First-principles data

| Crystal | Space group | System | Functional | Remark | Result |
|---|---|---|---|---|---|
| amorphous In-Ga-Zn-O (In:Ga:Zn = 3:2:1) | - | O atom (bonded to 2 In, 1 Ga and 1 Zn; 3.10 Å from the defect) at interstitial H (charge +1; as a hydroxyl; nearest metals Ga at 2.5 Å, In at 2.6 Å, In at 2.7 Å, In at 2.8 Å and In at 2.8 Å) | HSE06 on r2SCAN geometries | such values missed their lab check; a learned potential made the glass | ¹⁷O NMR quadrupolar coupling parameter C_Q 2.54 MHz |
| trigonal Ni2Al3 | P-3m1 | migration of the phosphorus interstitial, stable site: P in place of Al, Al pushed out, fastest path inside the (001) plane, 1 bar partial pressure of both PH3 and H2, dilute, no compound forming | PBEsol + harmonic transition-state theory on rescaled r2SCAN geometries and vibrations | not checked against measurements; one saddle of the network is mostly a move of host atoms, with an assumed prefactor; beyond the dilute limit, so only a formal value | common logarithm of the permeability coefficient in atoms per metre per second at 800 °C 17.1 |
| Al0.67Sc0.33N in the flat-layer P6_3/mmc-type hexagonal structure (planarity imposed), 16.7% of cation sites occupied by Y | - | epitaxially strained to the (0001) plane of the wurtzite phase at 0% biaxial strain, single Al24Sc16Y8N48 SQS | r2SCAN+rVV10 | - | effective coordination number of Al 3.5; mean bond distance of Al to its bonded neighbours 1.887 Å; effective coordination number of Sc 4.4; mean bond distance of Sc to its bonded neighbours 2.086 Å; effective coordination number of Y 4.6; mean bond distance of Y to its bonded neighbours 2.212 Å |
| reaction Mo((CH3)3CN)2(NH2)* → Mo((CH3)3CN)(NH2)* + (CH3)3CN* on Mo/N-terminated β-Mo2N(001) | - | - | harmonic transition-state theory on optB88-vdW//rev-vdW-DF2 | the same calculation in rev-vdW-DF2 missed its lab check on barriers; the program warned about an electronic state; only an estimate, as no saddle converged | log10 k_fwd (s⁻¹) at 200 °C 4.3; log10 k_fwd (s⁻¹) at 300 °C 5.9; log10 k_fwd (s⁻¹) at 400 °C 7.0; log10(k_rev/s⁻¹) at 300 °C, per site at unit coverages 4.2 |
| amorphous In-Zn oxide (In:Zn = 5:1) | - | O atom (bonded to 4 In; 2.91 Å from the defect) at an O vacancy holding one H (charge +1; as H on metal; the missing O was bonded to 3 In; nearest metals In at 1.9 Å, In at 2.0 Å, In at 2.1 Å, In at 3.6 Å and In at 3.7 Å) | LAK on r2SCAN geometries | such values missed their lab check; a learned potential made the glass; the sign means little, as η is near 1 | ¹⁷O NMR quadrupolar coupling parameter C_Q -2.75 MHz |
| F monomer on Al(100) | - | - | r2SCAN+rVV10 | - | shortest interatomic distance to Al at the equilibrium adsorption site (lowest in energy) 1.86 Å; height above the topmost atom of the clean surface at the most stable adsorption site 1.23 Å; absolute Hirshfeld spin moment of the adatom at its most stable site 0.00 Bohr magnetons |
| silanol-terminated alpha-cristobalite SiO2 (101) surface, 4.9 OH nm⁻², all single silanols | - | etch step (*NH)3SiF + HF(g) + NH3(g) → (*NH)2SiF2 + *NH2 + NH3(g) (HF breaking the Si-N back bond, with NH3 as the proton's relay; NH in place of three of the site's O neighbours), 1.63 nm² slab cell | rev-vdW-DF2//r2SCAN+rVV10 | not checked against measurements; a proton is already shared or passed in the adsorbed state | total co-adsorption energy of the two molecules in the initial state, negative for binding -1.55 eV |
| conversion of the ring species cyclo[CCCH2CH2CCHCH2CH]* to cyclo[CCCH2CH2CCCH2CH]* with release of H* onto Ir(100) | - | - | rev-vdW-DF2 | not checked against measurements | energy of reaction with all species adsorbed separately -0.57 eV |
| gaseous FeF2 | - | name: iron difluoride | G0W0@ωB97X-D3(BJ)//ωB97X-D3(BJ) | not checked against measurements | EB of occupied level 1 (numbered from the HOMO, degenerate levels grouped) 10.7 eV; EB of occupied level 2 (numbered from the HOMO, degenerate levels grouped) 12.5 eV; EB of occupied level 3 (numbered from the HOMO, degenerate levels grouped) 12.8 eV; EB of occupied level 4 (numbered from the HOMO, degenerate levels grouped) 13.5 eV; EB of occupied level 5 (numbered from the HOMO, degenerate levels grouped) 14.1 eV; EB of occupied level 6 (numbered from the HOMO, degenerate levels grouped) 14.5 eV |
| pre-reaction complex of the gas-phase protolysis BBr2NH2 + NH3 → BBr(NH2)2 + HBr | - | singlet state | ωB97X-D3(BJ) | - | relative entropy at 298 K and 1 bar (vs. separated reactants) -143.7 J/(mol K); Hirshfeld charge of the first reactant fragment -0.40 e |
| amorphous-phase GeS2 | - | reaction S-S + HBr → S-Br + H-S of one molecule with one S-S bond, at one 2.06 Å bond picked for a low transition state, with the attacked S bonded to 1 S and 1 Ge, and the leaving S to 2 S at an angle of 107° to the bond | r2SCAN+rVV10 | this method missed its lab check on reaction energies; a learned potential made the glass | overall reaction energy from the free gas molecule and guest-free glass to the product (negative if downhill) 0.71 eV |
| Ti(CH3)Cp2 adsorbed on Si/Ti-terminated Ti5Si3(0001) | - | - | optB88-vdW//rev-vdW-DF2 | the same calculation in rev-vdW-DF2 missed its lab check; the program warned about an electronic state; an adsorbate's ring lies on the surface, and has nearly left its metal; some starts fell apart, so it may be short-lived | ΔEf (vs. Ti(s), CH4(g), H2(g)) 7.37 eV |